Calculated properties

According to a collision-limit estimate on PBE0-D3(BJ), the gas-phase reaction GaCl3(CO) → GaCl3 + CO (remark: not checked against measurements; at the collision or kT/h limit) has a log₁₀ of the upper-bound high-pressure-limit rate coefficient in s⁻¹ at 200 °C of 13.0.

According to a collision-limit estimate on ωB97M(2)//PBE0-D3(BJ), the gas-phase reaction PdCl → Pd + Cl (remark: not checked against measurements) has a log₁₀ of the upper-bound high-pressure-limit rate coefficient in s⁻¹ at 200 °C of -16.1, a log₁₀ of the upper-bound high-pressure-limit rate coefficient in s⁻¹ at 300 °C of -10.9 and a log₁₀ of the upper-bound high-pressure-limit rate coefficient in s⁻¹ at 400 °C of -7.1.

According to a collision-limit estimate on ωB97M-V//PBE0-D3(BJ), the gas-phase reaction ZrMe(OMe)3 → ZrMe(OMe)2 + OMe (remark: not checked against measurements) has a log₁₀ of the upper-bound high-pressure-limit rate coefficient in s⁻¹ at 200 °C of -34.4, a log₁₀ of the upper-bound high-pressure-limit rate coefficient in s⁻¹ at 300 °C of -25.0 and a log₁₀ of the upper-bound high-pressure-limit rate coefficient in s⁻¹ at 400 °C of -18.3.

According to a collision-limit estimate on ωB97M-V//PBE0-D3(BJ), the gas-phase reaction GeF2Cl2 → GeFCl2 + F (remark: not checked against measurements) has a log₁₀ of the upper-bound high-pressure-limit rate coefficient in s⁻¹ at 200 °C of -37.3, a log₁₀ of the upper-bound high-pressure-limit rate coefficient in s⁻¹ at 300 °C of -27.7 and a log₁₀ of the upper-bound high-pressure-limit rate coefficient in s⁻¹ at 400 °C of -21.0.

At the a collision-limit estimate on ωB97M(2)//PBE0-D3(BJ) level, the gas-phase reaction BH2(NEtMe) → BH2 + NEtMe (remark: not checked against measurements) shows a log₁₀ of the upper-bound high-pressure-limit rate coefficient in s⁻¹ at 200 °C of -42.2, a log₁₀ of the upper-bound high-pressure-limit rate coefficient in s⁻¹ at 300 °C of -31.5 and a log₁₀ of the upper-bound high-pressure-limit rate coefficient in s⁻¹ at 400 °C of -24.0.

According to a collision-limit estimate on ωB97M-V//PBE0-D3(BJ), the gas-phase reaction RhCp(C4H6) → RhCp + butadiene (C4H6: butadiene) (remark: not checked against measurements; unsure, as CCSD(T) disagrees) has a log₁₀ of the upper-bound high-pressure-limit rate coefficient in s⁻¹ at 200 °C of -13.3, a log₁₀ of the upper-bound high-pressure-limit rate coefficient in s⁻¹ at 300 °C of -7.4 and a log₁₀ of the upper-bound high-pressure-limit rate coefficient in s⁻¹ at 400 °C of -3.3.

According to a collision-limit estimate on r2SCAN-D4//PBE0-D3(BJ), the gas-phase reaction ReCl(CO)5 → ReCl(CO)4 + CO (remark: not checked against measurements) has a log₁₀ of the upper-bound high-pressure-limit rate coefficient in s⁻¹ at 200 °C of 3.8, a log₁₀ of the upper-bound high-pressure-limit rate coefficient in s⁻¹ at 300 °C of 6.4 and a log₁₀ of the upper-bound high-pressure-limit rate coefficient in s⁻¹ at 400 °C of 8.1.

According to a collision-limit estimate on PBE0-D3(BJ), the gas-phase reaction YF2 → YF + F (remark: not checked against measurements) has a log₁₀ of the upper-bound high-pressure-limit rate coefficient in s⁻¹ at 200 °C of -52.9, a log₁₀ of the upper-bound high-pressure-limit rate coefficient in s⁻¹ at 300 °C of -41.0 and a log₁₀ of the upper-bound high-pressure-limit rate coefficient in s⁻¹ at 400 °C of -32.6.